Computed values

Au5Sb [R32, rhombohedral], Bi_Sb, 1 in 4
functional: TPSS
average DOS within approximately ±0.4 eV of the Fermi level: 0.281 states/eV per atom

Sr4Sn2BiSbP4 [I4mm, tetragonal]
functional: revPBE
average DOS within approximately ±0.4 eV of the Fermi level: 0.285 states/eV per atom

TiPtSe2Te2 [Pm, monoclinic]
functional: r2SCAN+rVV10
average DOS within approximately ±0.4 eV of the Fermi level: 0.221 states/eV per atom

Zr4Al2CN [P-3m1, trigonal], Ti_Zr (next to 3 N), 1 in 16
functional: DFT (PBE)
average DOS within approximately ±0.4 eV of the Fermi level: 0.385 states/eV per atom

HfWO5 [Pm, monoclinic], N_O (site 2 of 5), 10% N
functional: DFT (PBEsol)
remark: doubtful
average DOS within approximately ±0.4 eV of the Fermi level: 0.330 states/eV per atom

TaVC2 [R-3m, rhombohedral], Pb_Ta, 1 in 7
functional: DFT (PBEsol)
average DOS within approximately ±0.4 eV of the Fermi level: 0.410 states/eV per atom

TiGaO3 [R3c, rhombohedral]
functional: DFT (PBEsol)
average DOS within approximately ±0.4 eV of the Fermi level: 0.525 states/eV per atom
spin polarization near the Fermi level: 89.29 %
max. atomic spin moment ms: 0.651 μB
mixing energy relative to Ga2O3 and Ti2O3 in the R-3c structure: 131.6 meV per atom

Hf2Ti3MoN6 [Cm]
functional: PBEsol+SOC
average DOS within approximately ±0.4 eV of the Fermi level: 0.409 states/eV per atom

cubic CuTi2S4, Cl_S, 12.5% Cl
functional: DFT (PBE)
remark: doubtful
average DOS within approximately ±0.4 eV of the Fermi level: 0.621 states/eV per atom

ordered Cs0.25Rb0.75 [Fm-3m, cubic], K_Cs, 1 in 8
functional: DFT (PBEsol)
average DOS within approximately ±0.4 eV of the Fermi level: 0.941 states/eV per atom

HfNbW4Zr2Si8 [Pm, monoclinic]
functional: DFT (PBEsol)
average DOS within approximately ±0.4 eV of the Fermi level: 0.513 states/eV per atom
mixing energy relative to HfW2ZrSi4 and NbW2ZrSi4 in the Pm structure: 0.895 meV per atom

Hf2VC3 [P2/m, monoclinic], Sc_Hf (site 2 of 3), 25% Sc
functional: DFT (r2SCAN)
average DOS within approximately ±0.4 eV of the Fermi level: 0.265 states/eV per atom

Zr3Tl [Pm-3n], Bi substituting for Tl, 1 in 8
functional: DFT (PBEsol)
average DOS within approximately ±0.4 eV of the Fermi level: 1.050 states/eV per atom

TaMoSe2Te2 [P3m1]
functional: r2SCAN+rVV10
average DOS within approximately ±0.4 eV of the Fermi level: 0.390 states/eV per atom

α-NiS, (11-20) face, 8.5 Å film
functional: WC
average DOS within approximately ±0.4 eV of the Fermi level: 0.772 states/eV per atom

NbW3Se8 [Pmm2]
functional: DFT (LDA)
average DOS within approximately ±0.4 eV of the Fermi level: 0.263 states/eV per atom